## AlGa2PSb2 in I-4m2
DFT (PBEsol) results
elastic stiffness coefficient c13: 43.83 GPa
elastic stiffness coefficient c33: 95.22 GPa
elastic stiffness coefficient c44: 41.92 GPa
Poisson's ratio (Hill): 0.260
empirically estimated Vickers hardness: 5.189 GPa
isotropic aggregate VP: 4.726 km/s

## Sc3RuAg2 in #123
hybrid DFT (HSE06) results
atomic volume: 19 Å3/atom

## RbKNa2S2 in P4mm
AM05 results
E_mix (ref. KNaS and RbNaS, both P4/nmm): 3.079 meV atom⁻¹

## LaGeNO2 in #74
hybrid DFT (HSE06) results
theoretical energy gap: 2.2 eV